First-principles data

Q: What does optB88-vdW//rev-vdW-DF2 give for the surface reaction TiNI2* + H* ⟶ TiNI* + HI* on the N/Ti-terminated TiN(100) slab (remark: the same calculation in rev-vdW-DF2 missed its lab check; only an estimate, as no saddle converged; the top lies below the separated reactants or products)?
A: The activation barrier from the separately adsorbed reactants is 2.28 eV.

Task: estimate the PBE0-D3(BJ)/SMD//B3LYP-D4 result for the aqueous cleavage of the Si-O bond of Si(OH)2-O in the ring Si(OH)2O(Si(OH)2O)2 (a cluster model of strained SiO2) by HF with H3O⁺ (3 more waters included explicitly, 1 mol dm⁻³ etchant with its components already associated, proceeds associatively) (remark: this method missed its lab check).
Answer: Gibbs energy of the reactant complex relative to the separated reactants (25 °C) 11.2 kJ/mol, Gibbs energy of the first transition state relative to the separated reactants (Si-F forms and H transfer, 25 °C) 49.9 kJ/mol, Gibbs energy of the first intermediate relative to the separated reactants (adduct, 25 °C) 33.5 kJ/mol, Gibbs energy of the second intermediate relative to the separated reactants (adduct, 25 °C) 39.5 kJ/mol, Gibbs energy of the third transition state relative to the separated reactants (Si-O breaks, 25 °C) 41.5 kJ/mol and Gibbs energy of the product complex relative to the separated reactants (25 °C) -4.5 kJ/mol

Q: What does r²SCAN+rVV10 give for the band of the antisymmetric deformation of SiH3 bonded to Si (mixed with the antisymmetric deformation of SiH3 bonded to Ge; 2 modes per cell) at the reacting site after the step Si2H6(g) → SiH3* + SiH3* (at the two atoms of one dimer (bare Si and bare Ge)) on otherwise H-terminated Si(001)-2×1 (supercell cross-section 2.4 nm²) (remark: not checked against measurements; this method's intensities are noisy on Si and Ge, and weak ones by twofold or more; the product may have lower forms)?
A: The infrared intensity (per cell, field normal to the surface) is 2.6 km/mol.

Task: estimate the ωB97M-V/SMD//B3LYP-D4 with no outer waters result for the aqueous equilibrium [Ag(H2O)5]⁺ + C6H4N3⁻ ⇌ [Ag(C6H4N3)(H2O)] + 4 H2O (ligand, in any protonation state: benzotriazole) (remark: this method missed its lab check; the method's mean absolute error on like measurements is 8.1 log units; a structure keeps a stray imaginary mode).
Answer: log10 of the binding constant at 25 °C 10.1 and standard Gibbs energy of reaction at 25 °C -57.8 kJ/mol

Task: estimate the DD-PBE0 on HSE06 geometries result for interstitial Ni (Ni_i) in GaN (charge +2, spin 1, about C3v symmetry, nucleus: N with 4 Ga at 2.01 to 2.06 Å and 1 Ni at 2.08 Å, 2.08 Å from the atom with the most spin, mean of 3 alike).
Answer: isotropic ¹⁴N hyperfine coupling a 9.04 MHz, axial ¹⁴N hyperfine coupling b (A∥ = a + 2b) 2.07 MHz, quadrupole coupling eQVzz/h of ¹⁴N 0.86 MHz and net spin on the atom (in its Voronoi cell) 0.063 electrons

Task: estimate the ωB97M-V//r²SCAN+rVV10 result for the reaction PH3 → PH2* + H* (with the H going to the surface's O, opening one of the surface's Si-O bonds) on methylated amorphous SiO2 as a model for SiOCH, with 2.8 Si–CH3 nm⁻² and 1.4 OH nm⁻² (simulation cell cross-section 1.45 nm²) (remark: not checked against measurements; one patch of a glass that a learned potential made; the slab may have a lower form).
Answer: reaction energy (from the separated reactants to the adsorbed products) 1.39 eV

Task: estimate the harmonic transition-state theory on rev-vdW-DF2 result for the reaction CH3C(O)N* → CH3CN* + O* on Cu(111) (remark: this method missed its lab check on barriers).
Answer: log10 of the forward rate constant in s⁻¹ (200 °C) 1.5, log10 of the forward rate constant in s⁻¹ (300 °C) 3.5, log10 of the forward rate constant in s⁻¹ (400 °C) 4.9 and log10 of the backward rate constant in s⁻¹ (300 °C, per site at unit coverages) 9.6

Q: What does r²SCAN-D4//ωB97X-D3(BJ) give for the gas-phase dissociative electron attachment e⁻ + Zr(NH2)2(NMe2) → Zr(NH2)2 + NMe2⁻ (remark: not checked against measurements; a ground state's spin is unsure)?
A: The thermochemical threshold energy at 0 K is 3.49 eV.

Task: estimate the r²SCAN result for an O atom (bonded to 1 In and 3 Zn at 1.91 to 2.14 Å) in low-density amorphous InGaZnO4 (5.53 g/cm³) (defect-free, melt-quenched sample 1) (remark: such values missed their lab check; a learned potential made the glass; the sign means little, as η is near 1).
Answer: quadrupole coupling C_Q of ¹⁷O 2.45 MHz and field-gradient asymmetry η 0.96

Task: estimate the r²SCAN on r²SCAN+rVV10 geometries result for a substrate-free HfO2 film 5 cation layers thick, cut parallel to the (001) plane of the tetragonal P42/nmc crystal (clean slab, indexed to a 3.6 × 3.6 × 5.2 Å bulk cell) (remark: not checked against measurements; it may have no barrier to the lower form; only metastable).
Answer: surface energy (mean of both faces) 1.48 J/m2, energy relative to the bulk monoclinic (P21/c) phase 617.2 meV per cation and magnitude of the difference between its faces' vacuum levels 0.01 eV

Q: What does r²SCAN+rVV10 give for a substrate-free ZrO2 film 8 cation layers thick, cut parallel to the (100) plane of the tetragonal P42/nmc crystal (H2O adsorbed on both surfaces at 2 per 37 Å² each, indexed to lattice parameters 3.6, 3.6 and 5.2 Å) (remark: this method missed its lab check)?
A: The surface energy (mean of both faces, relative to the crystal and free H2O at 0 K) is 0.31 J/m2.

Task: estimate the RPBE//rev-vdW-DF2 result for the decomposition of surface-bound SiH2N(CH3)2 to surface-bound N(CH3)2 and SiH2 on silicon-terminated Mo5Si3(110) (remark: not checked against measurements).
Answer: reaction energy (each species adsorbed separately) 0.16 eV

Q: What does r²SCAN+rVV10 give for a full inhibitor layer of pyridine (bound by pyridine → pyridine*) on a-Al2O3 with a surface OH coverage of 7.2 per nm² (A = 1.11 nm², θ = 0.9 molecules nm⁻²) (remark: one more molecule would fit; one patch of a glass that a learned potential made; the slab has a lower form)?
A: The fraction of the surface covered by the molecules' van der Waals spheres is 0.20, the diameter of the widest opening is 8.3 Å and the mean height of the molecules' top atoms above the surface is 4.3 Å.

Task: estimate the LC-ωPBE-D3(BJ)/SMD//B3LYP-D4 result for the aqueous reaction CH3COOH + Ge(OH)3(OSiH3) → Ge(OH)3(OC(O)(CH3)) + SiH3(OH) (undissociated molecules at 1 mol/L in pure water, no explicit solvent) (remark: checked against only a few measurements).
Answer: Gibbs energy of reaction at 25 °C 15.0 kJ/mol

Task: estimate the r²SCAN result for the (11-20) 180° domain wall in R3c LiTaO3 (Y-wall, -2% biaxial strain in the plane normal to the polar axis) (remark: not checked against measurements).
Answer: wall energy 93.2 mJ/m², barrier for the whole wall to move one step 37.6 mJ/m² and change in polarization across the wall 131.5 μC/cm²

Task: estimate the RPBE result for fcc Al Σ3 (55-1)/(117) [1-10] asymmetric tilt grain boundary (remark: the same calculation in r2SCAN missed its lab check).
Answer: grain boundary energy 0.298 J/m²